H⁺ dissociation from C2H8NO⁺ (the conjugate acid of C2H7NO) in aqueous medium, ligand, in any protonation state: ethanolamine by PBE0-D3(BJ)/SMD//B3LYP-D4 with no outer waters and a literature proton hydration energy (remark: the same calculation in ωB97M-V/SMD missed its lab check; the method's mean absolute error on like measurements is 3.8 log units) -> pKa at 25 °C 10.0
dissociation step [Ti(OH)2(H2O)4]⁺ = [Ti(OH)3(H2O)3] + H⁺ (aqueous) by ωB97M-V/C-PCM//B3LYP-D4 with no outer waters and a literature proton hydration energy (remark: the same calculation in ωB97M-V/SMD missed its lab check) -> pKa at 25 °C 6.8
aqueous equilibrium [AsO3(OH)]²⁻ ⇌ [AsO4]³⁻ + H⁺ by ωB97M-V/SMD//B3LYP-D4 with no outer waters and a literature proton hydration energy (remark: this method missed its lab check; the method's mean absolute error on like measurements is 4.1 log units) -> pKa at 25 °C 20.3, standard Gibbs energy of reaction at 25 °C 115.7 kJ/mol
reaction [Ga(H2O)6]³⁺ ⇌ [Ga(OH)(H2O)5]²⁺ + H⁺ in aqueous solution by ωB97M-V/C-PCM//B3LYP-D4 with no outer waters and a literature proton hydration energy (remark: the same calculation in ωB97M-V/SMD missed its lab check) -> pKa at 25 °C -11.5
acid-base equilibrium [SbCl2(OH)2]⁻ + H2O ⇌ H⁺ + [SbCl2(OH)3]²⁻ in water by LC-ωPBE-D3(BJ)/SMD//B3LYP-D4 with no outer waters and a literature proton hydration energy (remark: the same calculation in ωB97M-V/SMD missed its lab check; the method's mean absolute error on like measurements is 4.1 log units) -> pKa at 25 °C 13.2
formation of [WO2(O2)(OH)]⁻ from [WO(O2)(OH)2(H2O)2] in aqueous solution with release of 2 H2O and one H⁺, ligand, in any protonation state: peroxide by ωB97M-V/SMD//B3LYP-D4 with no outer waters and a literature proton hydration energy (remark: this method missed its lab check; the method's mean absolute error on like measurements is 4.1 log units) -> pKa at 25 °C -2.5, standard Gibbs energy of reaction at 25 °C -14.3 kJ/mol
dissociation step [Mn(NO3)(H2O)5]⁺ = [Mn(NO3)(OH)(H2O)4] + H⁺ (aqueous), ligand, in any protonation state: nitrate by r2SCAN-D4/SMD//B3LYP-D4 with no outer waters and a literature proton hydration energy (remark: the same calculation in ωB97M-V/SMD missed its lab check; the method's mean absolute error on like measurements is 4.0 log units) -> pKa at 25 °C 10.2
H⁺ dissociation from C10H9N2⁺ (the conjugate acid of C10H8N2) in aqueous medium, ligand, in any protonation state: 2,2′-bipyridine by ωB97M-V/SMD//B3LYP-D4 with 12 explicit outer waters plus a DLPNO-CCSD(T) correction found without them (remark: the method's mean absolute error on like measurements is 1.0 log units; a structure keeps a stray imaginary mode) -> pKa at 25 °C 4.0
reaction [RuF(OH)(H2O)4]²⁺ ⇌ [RuF(OH)2(H2O)3]⁺ + H⁺ in aqueous solution by LC-ωPBE-D3(BJ)/SMD//B3LYP-D4 with no outer waters and a literature proton hydration energy (remark: the same calculation in ωB97M-V/SMD missed its lab check; the method's mean absolute error on like measurements is 4.1 log units) -> pKa at 25 °C -6.5
ionization equilibrium [MoO(OH)2(H2O)3]⁺ ⇌ H⁺ + [MoO(OH)3(H2O)] + H2O in aqueous media by ωB97M-V/SMD//B3LYP-D4 with 12 explicit outer waters (remark: this method missed its lab check; the method's mean absolute error on like measurements is 1.6 log units) -> pKa at 25 °C 2.9, standard Gibbs energy of reaction at 25 °C 16.4 kJ/mol
the aqueous equilibrium [Sb(H2PO4)(OH)2(H2O)2] ⇌ [Sb(HPO4)(OH)2(H2O)]⁻ + H2O + H⁺, ligand, in any protonation state: phosphate by PBE0-D3(BJ)/SMD//B3LYP-D4 with 12 explicit outer waters (remark: the same calculation in ωB97M-V/SMD missed its lab check; the method's mean absolute error on like measurements is 2.2 log units) -> pKa at 25 °C 0.2
acid ionization [Cu(C6H6O7)(H2O)3](aq) ⇌ H⁺(aq) + [Cu(C6H5O7)(H2O)3]⁻(aq), ligand, in any protonation state: citrate by PBE0-D3(BJ)/SMD//B3LYP-D4 with 12 explicit outer waters (remark: the same calculation in ωB97M-V/SMD missed its lab check; the method's mean absolute error on like measurements is 2.2 log units) -> pKa at 25 °C 1.7
the aqueous equilibrium [Al(C6H4O2)(H2O)4]⁺ ⇌ [Al(C6H4O2)(OH)(H2O)3] + H⁺, ligand, in any protonation state: catecholate by DLPNO-CCSD(T)/CBS//B3LYP-D4 plus ωB97M-V/SMD solvation with no outer waters and a literature proton hydration energy (remark: the same calculation in ωB97M-V/SMD missed its lab check; the method's mean absolute error on like measurements is 4.4 log units) -> pKa at 25 °C 3.5
the aqueous equilibrium [PdCl3(H2O)]⁻ ⇌ [PdCl3(OH)]²⁻ + H⁺ by ωB97M-V/SMD//B3LYP-D4 with 12 explicit outer waters (remark: this method missed its lab check; the method's mean absolute error on like measurements is 1.6 log units) -> pKa at 25 °C 9.1, standard Gibbs energy of reaction at 25 °C 51.8 kJ/mol
dissociation step [Zn(C5H7O2)(H2O)4]⁺ = [Zn(C5H7O2)(OH)(H2O)3] + H⁺ (aqueous), ligand, in any protonation state: acetylacetonate by ωB97M-V/SMD//B3LYP-D4 with 12 explicit outer waters plus a DLPNO-CCSD(T) correction found without them (remark: the same calculation in ωB97M-V/SMD missed its lab check; the method's mean absolute error on like measurements is 1.9 log units) -> pKa at 25 °C 8.9
reaction [Ga(C3H4N2)(H2O)5]³⁺ ⇌ [Ga(C3H4N2)(OH)(H2O)4]²⁺ + H⁺ in aqueous solution, ligand, in any protonation state: pyrazole by LC-ωPBE-D3(BJ)/SMD//B3LYP-D4 with no outer waters and a literature proton hydration energy (remark: the same calculation in ωB97M-V/SMD missed its lab check; the method's mean absolute error on like measurements is 4.1 log units) -> pKa at 25 °C -1.5
the aqueous equilibrium [Si(C3H2O4)(C3H3O4)(OH)(H2O)2] ⇌ [Si(C3H2O4)2(OH)(H2O)]⁻ + H2O + H⁺, ligand, in any protonation state: malonate by LC-ωPBE-D3(BJ)/SMD//B3LYP-D4 with no outer waters and a literature proton hydration energy (remark: the same calculation in ωB97M-V/SMD missed its lab check; the method's mean absolute error on like measurements is 4.1 log units) -> pKa at 25 °C -6.3
the aqueous equilibrium [WO2(C3H3O4)(OH)(H2O)] ⇌ [WO2(C3H2O4)(OH)(H2O)]⁻ + H⁺, ligand, in any protonation state: malonate by ωB97M-V/SMD//B3LYP-D4 with no outer waters and a literature proton hydration energy (remark: this method missed its lab check; the method's mean absolute error on like measurements is 4.1 log units) -> pKa at 25 °C -3.7, standard Gibbs energy of reaction at 25 °C -21.0 kJ/mol
aqueous speciation reaction [AsCl2(OH)] + H2O = [AsCl2(OH)2]^- + H^+ by PBE0-D3(BJ)/SMD//B3LYP-D4 with no outer waters and a literature proton hydration energy (remark: the same calculation in ωB97M-V/SMD missed its lab check; the method's mean absolute error on like measurements is 4.1 log units) -> pKa at 25 °C 3.2
aqueous speciation reaction [Si(C2H4NO2)(OH)3] + H2O = [Si(C2H4NO2)(OH)4]^- + H^+, ligand, in any protonation state: glycinate by ωB97M-V/C-PCM//B3LYP-D4 with no outer waters and a literature proton hydration energy (remark: the same calculation in ωB97M-V/SMD missed its lab check) -> pKa at 25 °C 9.7
reaction [Ru(NH3)(H2O)5]³⁺ ⇌ [Ru(NH3)(OH)(H2O)4]²⁺ + H⁺ in aqueous solution by ωB97M-V/SMD//B3LYP-D4 with no outer waters and a literature proton hydration energy (remark: this method missed its lab check; the method's mean absolute error on like measurements is 4.1 log units) -> pKa at 25 °C -6.8, standard Gibbs energy of reaction at 25 °C -38.6 kJ/mol
dissociation step [FeF2(H2O)4]⁺ = [FeF2(OH)(H2O)3] + H⁺ (aqueous) by r2SCAN-D4/SMD//B3LYP-D4 with 12 explicit outer waters (remark: the same calculation in ωB97M-V/SMD missed its lab check; the method's mean absolute error on like measurements is 2.6 log units) -> pKa at 25 °C 2.5
the aqueous equilibrium [Sr(NH3)(H2O)8]²⁺ ⇌ [Sr(NH3)(OH)(H2O)5]⁺ + 2 H2O + H⁺ by LC-ωPBE-D3(BJ)/SMD//B3LYP-D4 with no outer waters and a literature proton hydration energy (remark: the same calculation in ωB97M-V/SMD missed its lab check; the method's mean absolute error on like measurements is 4.1 log units) -> pKa at 25 °C 15.2
the aqueous equilibrium [TaF(OH)5]⁻ ⇌ [TaOF(OH)4]²⁻ + H⁺ by ωB97M-V/C-PCM//B3LYP-D4 with no outer waters and a literature proton hydration energy (remark: the same calculation in ωB97M-V/SMD missed its lab check) -> pKa at 25 °C 15.2
aqueous equilibrium HP2O7³⁻ ⇌ P2O7⁴⁻ + H⁺, ligand, in any protonation state: pyrophosphate by r2SCAN-D4/SMD//B3LYP-D4 with 12 explicit outer waters (remark: the method's mean absolute error on like measurements is 2.0 log units) -> pKa at 25 °C 7.9
the aqueous equilibrium [Zn(HO2)(H2O)5]⁺ ⇌ [Zn(HO2)(OH)(H2O)3] + H2O + H⁺, ligand, in any protonation state: peroxide by LC-ωPBE-D3(BJ)/SMD//B3LYP-D4 with no outer waters and a literature proton hydration energy (remark: the same calculation in ωB97M-V/SMD missed its lab check; the method's mean absolute error on like measurements is 4.1 log units) -> pKa at 25 °C 8.8
reaction [Fe(C2H3O2)(H2O)5]²⁺ ⇌ [Fe(C2H3O2)(OH)(H2O)4]⁺ + H⁺ in aqueous solution, ligand, in any protonation state: acetate by LC-ωPBE-D3(BJ)/SMD//B3LYP-D4 with no outer waters and a literature proton hydration energy (remark: the same calculation in ωB97M-V/SMD missed its lab check; the method's mean absolute error on like measurements is 4.1 log units) -> pKa at 25 °C -0.7
solution-phase equilibrium [CrCl4(H2O)2]⁻ ⇄ [CrCl4(OH)(H2O)]²⁻ + H⁺ (solvent: water) by LC-ωPBE-D3(BJ)/SMD//B3LYP-D4 with no outer waters and a literature proton hydration energy (remark: the same calculation in ωB97M-V/SMD missed its lab check; the method's mean absolute error on like measurements is 4.1 log units) -> pKa at 25 °C 11.4
the aqueous equilibrium [TiO(H3PO4)(H2O)4]²⁺ ⇌ [TiO(H2PO4)(H2O)4]⁺ + H⁺, ligand, in any protonation state: phosphate by DLPNO-CCSD(T)/CBS//B3LYP-D4 plus ωB97M-V/SMD solvation with no outer waters and a literature proton hydration energy (remark: the same calculation in ωB97M-V/SMD missed its lab check; the method's mean absolute error on like measurements is 4.4 log units) -> pKa at 25 °C -5.6
reaction [Al(NO3)(H2O)5]²⁺ ⇌ [Al(NO3)(OH)(H2O)4]⁺ + H⁺ in aqueous solution, ligand, in any protonation state: nitrate by PBE0-D3(BJ)/SMD//B3LYP-D4 with no outer waters and a literature proton hydration energy (remark: the same calculation in ωB97M-V/SMD missed its lab check; the method's mean absolute error on like measurements is 4.1 log units) -> pKa at 25 °C 0.0
the aqueous equilibrium [BF2(OH)(H2O)] ⇌ [BF2(OH)2]⁻ + H⁺ by r2SCAN-D4/SMD//B3LYP-D4 with no outer waters and a literature proton hydration energy (remark: the same calculation in ωB97M-V/SMD missed its lab check; the method's mean absolute error on like measurements is 4.0 log units) -> pKa at 25 °C -0.2
acid dissociation equilibrium C5H8O2 ⇌ H⁺ + C5H7O2⁻ in aqueous solution, ligand, in any protonation state: acetylacetonate by ωB97M-V/SMD//B3LYP-D4 with 12 explicit outer waters plus a DLPNO-CCSD(T) correction found without them (remark: the method's mean absolute error on like measurements is 1.0 log units) -> pKa at 25 °C 10.4